Computed values

monoclinic Hf6C3O2N (C2/m); r²SCAN; states at Fermi level with spin-orbit coupling 0.23 per eV per atom; cohesive energy with spin-orbit coupling 7.57 eV/atom
cubic Pt2Pr (Fd-3m); r²SCAN; states at Fermi level with spin-orbit coupling 0.25 per eV per atom
orthorhombic AlCr5Ta6 (Immm); r²SCAN; states at Fermi level with spin-orbit coupling 0.77 per eV per atom; cohesive energy with spin-orbit coupling 5.48 eV/atom
orthorhombic Pt6PdCo5 (Cmmm); r²SCAN; states at Fermi level with spin-orbit coupling 0.60 per eV per atom
monoclinic Sn7Au2Ni4 (C2/m); r²SCAN; states at Fermi level with spin-orbit coupling 0.34 per eV per atom
tetragonal AlIr2ZrSr (I-4m2); r²SCAN; states at Fermi level with spin-orbit coupling 0.52 per eV per atom
rhombohedral Ag2PtPd (R3m); r²SCAN; states at Fermi level with spin-orbit coupling 0.44 per eV per atom
orthorhombic Sn4Au4Ca3 (Immm); r²SCAN; states at Fermi level with spin-orbit coupling 0.36 per eV per atom
orthorhombic Nb2PbF11 (Ibam); r²SCAN; states at Fermi level with spin-orbit coupling 0.10 per eV per atom
tetragonal Pd6VHf (P4/mmm); r²SCAN; states at Fermi level with spin-orbit coupling 0.27 per eV per atom
monoclinic SnLa6P2Se3 (C2/m); r2SCAN+rVV10; states at Fermi level with spin-orbit coupling 0.35 per eV per atom
orthorhombic Al3AuHf4 (Pmm2); r²SCAN; states at Fermi level with spin-orbit coupling 0.68 per eV per atom
tetragonal In4Pt3RhBa2 (P-4m2); r²SCAN; states at Fermi level with spin-orbit coupling 0.55 per eV per atom
tetragonal Al2GaPtLa (I4mm); r²SCAN; states at Fermi level with spin-orbit coupling 0.47 per eV per atom
tetragonal PdIr3Y2Si4 (P-4m2); r²SCAN; states at Fermi level with spin-orbit coupling 0.44 per eV per atom
rhombohedral La2Ge2Te (R-3m); r2SCAN+rVV10; states at Fermi level with spin-orbit coupling 0.40 per eV per atom
orthorhombic AuMnK2S4 (Fddd); r2SCAN+rVV10; states at Fermi level with spin-orbit coupling 0.10 per eV per atom
tetragonal Au4Cu15Pt (P4/mmm); r²SCAN; states at Fermi level with spin-orbit coupling 0.22 per eV per atom
orthorhombic ZnTiHfN (Cmcm); r²SCAN; states at Fermi level with spin-orbit coupling 0.45 per eV per atom; cohesive energy with spin-orbit coupling 5.41 eV/atom
orthorhombic Sn2Cu2La3 (Immm); r²SCAN; states at Fermi level with spin-orbit coupling 0.58 per eV per atom
orthorhombic PtIr2Ti3 (Cmmm); r²SCAN; states at Fermi level with spin-orbit coupling 0.81 per eV per atom; cohesive energy with spin-orbit coupling 6.24 eV/atom
monoclinic Bi5Sn2In5 (C2/m); r2SCAN+rVV10; states at Fermi level with spin-orbit coupling 0.51 per eV per atom
tetragonal Sn4Mg (I4/mmm); r²SCAN; states at Fermi level with spin-orbit coupling 0.21 per eV per atom
tetragonal IrRh3Ba2Ge4 (P-4m2); r²SCAN; states at Fermi level with spin-orbit coupling 0.22 per eV per atom